We ran HSE06 ΔSCF on r2SCAN geometries on the Na$_\text{Mg}$–Al$_\text{Mg}$ center in MgO (Fm$\bar{3}$m) (charge 0, atom: Al with 6 O at 1.94 to 2.01 Å, part of the defect) (remark: such values missed their lab check, which had only other elements) and found that its core-level Al 2p binding-energy shift (relative to Al on Mg's site at charge +1) is -0.41 eV. We ran PBEsol ΔSCF on HSE06 geometries on an Al atom (bonded to 2 O at 1.70 to 1.85 Å and 2 As at 2.43 to 2.52 Å; 2.1 Å from the defect's centre; 0.9 Å into the amorphous Al2O3 from the interface) at an O vacancy (charge 0; 1.0 Å into the amorphous Al2O3 from the interface) in a stack of Al$_{2}$O$_{3}$ on the As-terminated In$_{0.5}$Ga$_{0.5}$As(001) surface (remark: atoms' shifts narrowly missed their lab check; one small model of the interface; the alloy is an ordered stand-in; includes a wider rearrangement of the stack; the frozen core made Al's shifts 12% off in test molecules) and found that its core-level Al 2p binding-energy shift (relative to the same atom without the defect) is -0.88 eV, its initial-state part of the Al 2p shift (relative to the same atom without the defect) is -0.66 eV and its final-state (screening) part of the Al 2p shift (relative to the same atom without the defect) is -0.22 eV.